compound & case & functional & distance from B to the nearest Zr [Å] \\
\hline
one boron atom incorporated on the silicon sublattice in the outermost plane of the silicon-terminated (021) face of ZrSi$_{2}$ & c < a < b setting & rev-vdW-DF2 & 2.44 \\